Calculated properties

Within PBE0-D3(BJ)//ωB97X-D3(BJ), the gas-phase dissociation Ge(CH2tBu)Cl3 → GeCl3 + CH2tBu (remark: not checked against measurements) is found to have a bond dissociation energy at 0 K of 3.16 eV.
Within r2SCAN-D4//ωB97X-D3(BJ), the gas-phase dissociation NbF2Cl2 → NbF2Cl + Cl (remark: not checked against measurements) is found to have a bond dissociation energy at 0 K of 4.23 eV.
Within PBE0-D3(BJ)//ωB97X-D3(BJ), the gas-phase dissociation RuCp → Ru + Cp (remark: not checked against measurements; an atom's spin-orbit lowering may be too small) is found to have a bond dissociation energy at 0 K of 3.08 eV.
Within B2GP-PLYP-D3(BJ)//ωB97X-D3(BJ), the gas-phase dissociation TiO(OH) → Ti(OH) + O (remark: not checked against measurements; a ground state's spin is unsure) is found to have a bond dissociation energy at 0 K of 7.06 eV.
Within r2SCAN-D4//ωB97X-D3(BJ), the gas-phase dissociation SiCl3(OPh) → SiCl2(OPh) + Cl (remark: not checked against measurements) is found to have a bond dissociation energy at 0 K of 4.67 eV.
Within CCSD(T)//ωB97X-D3(BJ), ZrH2Cl → ZrH2 + Cl (gas phase) (remark: not checked against measurements; a structure keeps a stray imaginary mode) is found to have a bond dissociation energy at 0 K of 5.40 eV.
the gas-phase dissociation SiF(OMe)3 → Si(OMe)3 + F was studied in r2SCAN-D4//ωB97X-D3(BJ) (remark: not checked against measurements), where its bond dissociation energy at 0 K equals 6.87 eV.
Within PBE0-D3(BJ)//ωB97X-D3(BJ), PtI3 → PtI2 + I (gas phase) (remark: not checked against measurements; includes a large, rough spin-orbit shift) is found to have a bond dissociation energy at 0 K of 1.42 eV.
Within PBE0-D3(BJ)//ωB97X-D3(BJ), CHF2CH2 → C2H3F + F (gas phase) (parent molecule: 2,2-difluoroethyl radical) (remark: not checked against measurements) is found to have a bond dissociation energy at 0 K of 2.37 eV.
Within CCSD(T)//ωB97X-D3(BJ), the gas-phase dimer dissociation [LiBr]2 → 2 LiBr (remark: not checked against measurements) is found to have a bond dissociation energy at 0 K of 2.06 eV.
the loss of OH from RuF2(OH) to give RuF2 in the gas phase was studied in ωB97M-V//ωB97X-D3(BJ) (remark: not checked against measurements), where its bond dissociation energy at 0 K equals 2.41 eV.
Within PBE0-D3(BJ)//ωB97X-D3(BJ), the gas-phase dissociation BMe(OEt) → BMe + OEt (remark: not checked against measurements; a structure keeps a stray imaginary mode) is found to have a bond dissociation energy at 0 K of 4.78 eV.
the gas-phase dissociation SiMe2(tBu) → SiMe(tBu) + CH3 was studied in PBE0-D3(BJ)//ωB97X-D3(BJ) (remark: not checked against measurements), where its bond dissociation energy at 0 K equals 2.87 eV.
the gas-phase dissociation GeMeI2 → GeMeI + I was studied in CCSD(T)//ωB97X-D3(BJ) (remark: not checked against measurements), where its bond dissociation energy at 0 K equals 1.40 eV.
Within CCSD(T)//ωB97X-D3(BJ), the gas-phase dissociation HfF3(NMe2) → HfF2(NMe2) + F (remark: not checked against measurements) is found to have a bond dissociation energy at 0 K of 6.89 eV.
the gas-phase dissociation SnMe4 → SnMe3 + CH3 was studied in PBE0-D3(BJ)//ωB97X-D3(BJ) (remark: not checked against measurements), where its bond dissociation energy at 0 K equals 2.90 eV.
the gas-phase dissociation Rh(hfac)(CO)2 → Rh(hfac)(CO) + CO (hfac: hexafluoroacetylacetonato) was studied in B2GP-PLYP-D3(BJ)//ωB97X-D3(BJ) (remark: not checked against measurements), where its bond dissociation energy at 0 K equals 2.46 eV.
Within r2SCAN-D4//ωB97X-D3(BJ), the gas-phase dissociation ZnHEt → ZnH + C2H5 (remark: not checked against measurements) is found to have a bond dissociation energy at 0 K of 2.61 eV.
Within B2GP-PLYP-D3(BJ)//ωB97X-D3(BJ), SiF2Cl2 → SiFCl2 + F (gas phase) (remark: not checked against measurements) is found to have a bond dissociation energy at 0 K of 6.69 eV.
Within ωB97M-V//ωB97X-D3(BJ), the gas-phase dissociation SnCl4(PH3) → SnCl3(PH3) + Cl (remark: not checked against measurements) is found to have a bond dissociation energy at 0 K of 3.48 eV.
the gas-phase dissociation WCl5(NCMe) → WCl5 + MeCN (NCMe: acetonitrile) was studied in PBE0-D3(BJ)//ωB97X-D3(BJ) (remark: not checked against measurements), where its bond dissociation energy at 0 K equals 0.85 eV.
the gas-phase dissociation CHF2Br → CHFBr + F was studied in ωB97M-V//ωB97X-D3(BJ) (remark: not checked against measurements), where its bond dissociation energy at 0 K equals 5.06 eV.
the gas-phase dissociation Ni(CO)2(PMe3) → Ni(CO)(PMe3) + CO was studied in PBE0-D3(BJ)//ωB97X-D3(BJ) (remark: not checked against measurements), where its bond dissociation energy at 0 K equals 1.58 eV.
Within ωB97M-V//ωB97X-D3(BJ), the gas-phase dissociation TiCl4(PMe3) → TiCl3(PMe3) + Cl (remark: not checked against measurements) is found to have a bond dissociation energy at 0 K of 3.02 eV.
the loss of C2H4 from Pt(C2H4)(CO)2 to give Pt(CO)2 in the gas phase was studied in PBE0-D3(BJ)//ωB97X-D3(BJ) (remark: not checked against measurements), where its bond dissociation energy at 0 K equals 1.22 eV.
Within PBE0-D3(BJ)//ωB97X-D3(BJ), the gas-phase dissociation TaMeCl3 → TaMeCl2 + Cl (remark: not checked against measurements; a ground state's spin is unsure) is found to have a bond dissociation energy at 0 K of 4.62 eV.
the gas-phase dissociation (CH2SiCl2)2 → C2H3Cl4Si2 (SMILES Cl[Si]1(Cl)[CH][Si](Cl)(Cl)C1) + H (parent molecule: 1,1,3,3-tetrachloro-1,3-disilacyclobutane) was studied in B2GP-PLYP-D3(BJ)//ωB97X-D3(BJ) (remark: not checked against measurements), where its bond dissociation energy at 0 K equals 4.16 eV.
MnO3 → MnO2 + O (gas phase) was studied in r2SCAN-D4//ωB97X-D3(BJ) (remark: not checked against measurements; the double hybrid and the other functionals disagree), where its bond dissociation energy at 0 K equals 4.48 eV.
the loss of NH2 from IrF(NH2) to give IrF in the gas phase was studied in CCSD(T)//ωB97X-D3(BJ) (remark: not checked against measurements; includes a large, rough spin-orbit shift; a ground state's spin is unsure), where its bond dissociation energy at 0 K equals 3.84 eV.
CHBr → CBr + H (gas phase) was studied in r2SCAN-D4//ωB97X-D3(BJ) (remark: not checked against measurements; a ground state's spin is unsure), where its bond dissociation energy at 0 K equals 3.41 eV.
the gas-phase dissociation W(O)H2 → W(O)H + H was studied in B2GP-PLYP-D3(BJ)//ωB97X-D3(BJ) (remark: not checked against measurements), where its bond dissociation energy at 0 K equals 3.29 eV.
the gas-phase dissociation GaH(NMe2) → Ga(NMe2) + H was studied in B2GP-PLYP-D3(BJ)//ωB97X-D3(BJ) (remark: not checked against measurements), where its bond dissociation energy at 0 K equals 1.25 eV.